Task: estimate the r²SCAN ΔSCF on r²SCAN+rVV10 geometries result for a surface Ta atom (bonded to 5 N, and to Ga of the adsorbate; 0.7 Å below the adsorbate-free surface's top heavy atom) beside reacted GaCl3 (split into Cl2Ga (on Ta) and Cl (on Ta)) on clean cubic TaN(100) in a distorted geometry (surface coverage 0.65 nm⁻²) (remark: its lab check passed, but had no case like this; the thin slab distorts; the surface is metastable, as it has a lower form; the slab is probably too thin, so it may be 0.4 eV off; other products may be lower).
Answer: XPS chemical shift of Ta 4f7/2 from the substrate component -0.34 eV, Ta 4f7/2 CLS in the initial-state approximation, relative to the substrate peak -0.44 eV and Ta 4f7/2 final-state shift vs. the substrate line 0.10 eV